Simulation summary

- HfNbCN (P4/mmm, #123), neutral N vacancy, +1.5% biaxial epitaxial strain on (001) (ordered-phase indexing), 32-atom simulation cell: DFT (PBEsol) mean outward shift of the defect site's first shell of neighbours 0.051 Å, largest shift of a host atom 0.070 Å